Computed values

| compound | symmetry | system | theory | remark | result |
|---|---|---|---|---|---|
| amorphous SiO2 surface with an OH density of 4.1 nm⁻² | - | (dimethylamino)trimethylsilane adsorbed, 1.45 nm² periodic slab model | transition-state theory on rev-vdW-DF2//r²SCAN+rVV10 | not checked against measurements; one patch of a glass that a learned potential made; the slab has a lower form | activation energy for molecular desorption from the Arrhenius equation at 250 °C 0.98 eV; log10(k_des/s⁻¹) for molecular desorption at 150 °C 6.8; log10(k_des/s⁻¹) for molecular desorption at 250 °C 9.0; log10(k_des/s⁻¹) for molecular desorption at 350 °C 10.5; log10(k_des/s⁻¹) for molecular desorption at 450 °C 11.6 |
| Cu (111), bare | - | reaction [C4H10O3P]* + MoO2Cl2 → Cl* + [C4H10O3P]MoO2Cl* at a full inhibitor layer of butylphosphonic acid (bound by BuPO3H2 → PC4H10O3* + ½ H2; 5.4 per nm²), at a gas pressure of 10 Pa, in a 1.48 nm² simulation cell | transition-state theory on rev-vdW-DF2//r²SCAN+rVV10 | not checked against measurements; a chelated product may be lower; a higher saddle may lie on the way; from a constrained structure, not a true saddle; the top may be a constrained point on the way into the layer; with estimated vibrations | log k_b (base 10, backward reaction, s⁻¹) at 400 °C 1.6 |
| In-Ga-Zn oxide (amorphous, 2:1:1 metal atomic ratio) | - | O atom (bonded to 3 In; 3.77 Å from the defect) at interstitial H (charge +1; as a hydroxyl; nearest metals Zn at 2.2 Å, Ga at 2.4 Å, Zn at 2.4 Å, In at 2.6 Å and In at 2.8 Å) | DFT (r2SCAN) | not checked against measurements; a learned potential made the glass; without the cell's charged background, about 0.2 eV higher per unit of positive charge; with the core hole its sign may differ | O 1s XPS binding energy shift (initial-state approximation) referenced to the mean of all O sites in the defect-free film -0.36 eV; O 1s binding energy shift in the initial-state approximation, relative to the same atom without the defect 0.19 eV |
| Si-substituted InAs (F-43m, 3.12% Si occupancy on the In site, 5.6×10²⁰ cm⁻³) | - | without spin-orbit coupling, r2SCAN+rVV10 cell size and shape kept as before doping, periodically spaced neutral dopants | LAK on r²SCAN geometries | not checked against measurements | number of conduction-band electrons per donor 1 |
| bixbyite In2O3 | #206 | S substituting for O, N↑ − N↓ equivalent to 0 μB at q = +2 and 1 μB at q = +1 | r²SCAN + one-dimensional multiphonon theory with HSE06 coupling | one charge is never the lowest (negative U); the host also self-traps holes; the repulsion is overstated; such values missed their lab check badly, and real capture can be far faster | hole-capture cross section of the +1 charge state at room temperature, direct multiphonon process 3.5e-23 cm² |
| HfF4(100) | - | reaction HfH4* → Hf vacancy + HfH4(g) at a top Hf atom (originally bonded to 6 F), 1.52 nm² cell | RPBE//r²SCAN+rVV10 | not checked against measurements | etch product desorption energy 2.26 eV |
| TaH(CH3)3Cl adsorbed on the (110) facet of Al3Ta with Al as the terminating layer | - | - | rev-vdW-DF2 | - | shortest adsorbate-surface Ta-Ta bond length 2.74 Å; shortest interfacial Ta–Al bond, adsorbate Ta to surface Al 2.85 Å; shortest interfacial C–Al bond, adsorbate C to surface Al 2.11 Å; shortest interfacial Cl–Al bond, adsorbate Cl to surface Al 2.44 Å; shortest interfacial H–Al bond, adsorbate H to surface Al 1.72 Å; longest Ta–C bond in the adsorbed species 2.54 Å |
| gas-phase dissociative electron attachment e⁻ + SiMe2(NH2) → SiMe2⁻ + NH2 | - | - | r²SCAN-D4//ωB97X-D3(BJ) | not checked against measurements | thermodynamic energy threshold E_thr at 0 K 2.93 eV |
| Pt (111), bare | - | reaction Hf(NEtMe)4 → C12H31HfN4* + H* (by C-H scission; Hf(NEtMe)4 = tetrakis(ethylmethylamido)hafnium), 1.07 nm² periodic slab model | r²SCAN+rVV10 | not checked against measurements; its electronic state is in doubt | ΔE, separated reactants → adsorbed products, annealed surface -4.30 eV |
| the reaction CH3N(CH3)CH2CHN(CH3)CH3* → CH3N(CH3)CH2CHN(CH2)CH3* + H* on Al/Co-terminated CoAl(110) | - | - | optB88-vdW//rev-vdW-DF2 | the same calculation in rev-vdW-DF2 missed its lab check | intrinsic activation energy of the surface step, from the adsorbed reactant 0.49 eV |
| gaseous MoCpCl(CO)2 | - | name: dicarbonylchloro(cyclopentadienyl)molybdenum | ωB97X-D3(BJ) | a ground state's spin is unsure | shortest central atom–ligand distance d(Mo–C) 1.960 Å; max. central atom-ligand distance d(Mo-C) 2.392 Å; molybdenum–chlorine distance 2.313 Å; angle subtended at Mo by two C atoms 75 deg; bond angle ∠(C–Mo–Cl) 101 deg; angle subtended at Mo by C and the cyclopentadienyl ring centre 120 deg |
| gaseous MnF2 | - | name: manganese difluoride | ωB97M-V//ωB97X-D3(BJ) | - | Mn 4s contribution to the orbital occupied by the extra electron at the optimized anion geometry 68 %; Mn 3d contribution to the orbital occupied by the extra electron at the optimized anion geometry 25 %; residual weight of the relaxed anion's extra-electron orbital after projecting out the occupied free-atom shells 7 %; root-mean-square (RMS) radius of the orbital occupied by the extra electron in the geometry-optimized anion 2.2 Å |
| MoBr2* dissociation into MoBr* and Br* on the Si-terminated (112) surface of tetragonal MoSi2 with 12.1 preadsorbed O atoms per nm² | - | periodic surface cell of 1.24 square nanometres | r²SCAN+rVV10//rev-vdW-DF2 | the same calculation in rev-vdW-DF2 missed its lab check on clean surfaces' barriers; the surface itself rearranges; a bond is so stretched that an adsorbate may be little more than its pieces; the layer has a lower arrangement that the search missed; the saddle has no imaginary mode on a rigid slab; may include a further rebuilding of the surface | intrinsic activation energy of the surface step, from the adsorbed reactant 0.83 eV |
| loss of iodine from SiI3N(C(CH3)(NCH3))(CH3)* to form SiI2N(C(CH3)(NCH3))(CH3)* and I* on the Si-terminated (111) facet of NiSi2 | - | - | harmonic transition-state theory on optB88-vdW//rev-vdW-DF2 | the same calculation in rev-vdW-DF2 missed its lab check on barriers | common logarithm of the rate constant of the back reaction in s⁻¹ per site, at 300 °C and unit coverages -1.0; log10 of the reaction probability per gas-surface collision at 300 °C -0.8 |
| clean m-HfO2(-111) | - | surface O atom (bonded to 3 Hf, and to Mo of the adsorbate; 0.4 Å below the adsorbate-free surface's top heavy atom) beside reacted MoF6 (split into F5Mo (on Hf and O) and F (on Hf)), 0.76 nm⁻² coverage | r²SCAN ΔSCF on r²SCAN+rVV10 geometries | its lab check passed, but had no case like this; other products may be lower | O 1s core ionization energy (relative to the vacuum level of the surface with no adsorbate, calibrated using one experimental peak) 535.71 eV; O 1s binding energy shift relative to the substrate peak 0.23 eV; initial-state contribution to the O 1s core-level shift relative to the substrate peak 0.38 eV; screening component of the substrate-referenced oxygen 1s binding-energy shift -0.15 eV |
| Al3Li intermetallic | #221 | Al-on-Li antisite | r²SCAN + dilute-defect thermodynamics | not checked against measurements | effective formation energy at 300 °C in the stoichiometric crystal 0.27 eV; E_f^eff (300 °C, 0.2 at.% excess Al) 0.17 eV; E_f^eff (300 °C, 0.2 at.% excess Li) 0.38 eV |
| Ge | #194 | (0001) I3 (T2) stacking fault, repeat distance 53 Å | HSE06 on r²SCAN geometries | a shift away from the gap comes only from the repetition | theoretical narrowing of the energy gap E_g -0.028 eV; valence band edge shift with respect to the perfect crystal -0.019 eV; ΔE_c relative to the perfect crystal (positive = higher in energy) 0.010 eV |
| low-density amorphous InGaZnO4 (5.24 g/cm³) | - | O atom (bonded to 2 In and 2 Zn at 2.00 to 2.26 Å), pristine, quenched model 2 | LAK on r²SCAN geometries | such values missed their lab check; a learned potential made the glass | ¹⁷O quadrupolar coupling constant C_Q -3.18 MHz |
| ZnO (P63mc) with B on 2.78% of the Zn sites (1.2×10²¹ cm⁻³) | - | periodic array of neutral dopants, at the undoped r2SCAN lattice, no spin-orbit coupling | DFT (r2SCAN) | the same calculation in HSE06 missed its lab check | optical effective mass along the c axis (undoped host, rigid bands, same electron concentration) 0.457 m0; optical effective mass normal to c of the undoped host at the same electron density in the rigid-band approximation 0.477 m0 |
| W (110), bare | - | reaction [S]* + HfCp(NMe2)3 → NMe2* + [S]Hf(C5H5)(NMe2)2* (HfCp(NMe2)3 = (cyclopentadienyl)tris(dimethylamido)hafnium) at a full inhibitor layer of benzenethiol (bound by PhSH → C6H5* + S* + ½ H2; 2.0 per nm²), 1.48 nm² periodic slab model | rev-vdW-DF2//r²SCAN+rVV10 | not checked against measurements | final-state energy with products adsorbed, relative to reactants at infinite separation -0.08 eV; ΔE_r for non-interacting reactants going to non-interacting products 3.14 eV |
| gaseous benzotriazole | - | - | r²SCAN-D4//ωB97X-D3(BJ) | - | adiabatic IE 8.69 eV |
| Hf0.5Zr0.5O2, polar orthorhombic phase (Pca21) | - | ε_biax = +3%, (001) film, one Hf16Zr16O64 SQS, monodomain, axes: 1 long, 3 along P (P = 0 in fluorite) | DFT (PBEsol) | not checked against measurements | effective thin-film piezoelectric coefficient d33,f (substrate-clamped, along the surface normal) -7.59 pm/V |
| gas-phase dissociation Co(tBu-dad) → Co + tBu-dad | - | tBu-dad: 1,4-di-tert-butyl-1,4-diazabutadiene | r²SCAN-D4//ωB97X-D3(BJ) | not checked against measurements; a ground state's spin is unsure | bond dissociation energy at 0 K 2.35 eV |
| oxygen interstitial defect in a-In-Zn-O, In/Zn = 2/1 | - | at a site where it rests at charge 0 as a peroxide ion, with O bonded to In at 2.22 Å, In at 2.25 Å, and O bonded to In at 2.22 Å, In at 2.31 Å, Zn at 2.40 Å | HSE06 (relaxed in HSE06) | a learned potential made the glass; not checked against measurements, and a related check on crystals missed; one site in one model | E_CBM - E(0/−) 0.26 eV; E_CBM - E(−/2−) 0.98 eV; E(0/2−) - E_VBM 1.44 eV; E(0/−) - E_VBM 1.80 eV; E(−/2−) - E_VBM 1.08 eV |